First-principles data

DFT-r2SCAN predicts that trigonal InSiS$_3$ (P$\bar{3}$1m, trigonal) has a density of 3.45 g/cm³, an energy above the convex hull of competing phases of 14 meV/atom and an E$_{coh}$ per atom of 3.91 eV atom⁻¹.
DFT-r2SCAN predicts that cubic Sr$_2$MgWO$_6$ has a density of 6.43 g/cm³ and an E$_{coh}$ per atom of 6.04 eV atom⁻¹.
DFT-r2SCAN gives orthorhombic ReIrBe (Ima2, orthorhombic) (spin-paired calculation) a density of 17.82 g/cm³, an E$_{coh}$ per atom of 6.42 eV atom⁻¹ and a DOS at the Fermi level of 0.63 per eV per atom.
DFT-r2SCAN predicts that cubic Zr$_6$PdZn (Pm$\bar{3}$, cubic) has a density of 7.26 g/cm³, an energy above the convex hull of competing phases of 66 meV/atom, an E$_{coh}$ per atom of 5.17 eV atom⁻¹ and a DOS at the Fermi level of 1.27 per eV per atom.